Computed values

compound, symmetry, system, theory, remark, result
the aqueous cleavage of the Si-N bond of Si(NH2)2F-NHSiH3 (a cluster model of silicon nitride) by acid hydrolysis with H3O⁺, -, "6 further explicit waters, etchant at 1 mol/L, associative path", r²SCAN-D4/SMD//B3LYP-D4, this method missed its lab check, "Gibbs energy of the fourth transition state relative to the separated reactants (Si-O forms, 25 °C) -40.2 kJ/mol; Gibbs energy of the fourth intermediate relative to the separated reactants (adduct, 25 °C) -65.9 kJ/mol; Gibbs energy of the fifth intermediate relative to the separated reactants (adduct, 25 °C) -50.4 kJ/mol; Gibbs energy of the sixth transition state relative to the separated reactants (2 H transfers, 25 °C) -47.9 kJ/mol; Gibbs energy of the sixth intermediate relative to the separated reactants (adduct, 25 °C) -97.5 kJ/mol; Gibbs energy of the seventh transition state relative to the separated reactants (Si-N breaks, 25 °C) -78.3 kJ/mol"
amorphous Ga2O3, -, "O atom (bonded to 3 Ga at 1.85 to 1.94 Å), defect-free, quenched sample 3", r2SCAN, such values missed their lab check; a learned potential made the glass, quadrupole coupling C_Q of ¹⁷O 4.80 MHz; field-gradient asymmetry η 0.39
Ru, P63/mmc, "adsorbed atomic H on the (0001) surface, unreconstructed, with the B step (close-packed, with a triangular microfacet), on the vicinal (01-19) surface with terraces 10.5 Å wide on average, between A and B steps in turn, one H per 8.1 Å of step", r²SCAN+rVV10 on rescaled PBEsol geometries, not checked against measurements; the binding is too near zero to tell its sign, "binding energy to the step (from its best terrace site to its best step site, positive if it gathers at steps) 0.04 eV; change in the step energy per length (on moving the H from the terrace to the step) -5 meV/Å; log10 of the ratio of its best step site's occupancy to its best terrace site's (dilute Boltzmann estimate at 25 °C) 0.6; log10 of the ratio of its best step site's occupancy to its best terrace site's (dilute Boltzmann estimate at 200 °C) 0.4; log10 of the ratio of its best step site's occupancy to its best terrace site's (dilute Boltzmann estimate at 400 °C) 0.3"
GaF3(01-12) surface at a six-coordinate site, -, "reaction Ga* + F* + HCl(g) → GaCl* + HF(g) at a top Ga atom (originally bonded to 6 F), 2.01 nm² cell", HSE06-D3(BJ)//r²SCAN+rVV10, not checked against measurements, reaction energy of the ligand's uptake -0.31 eV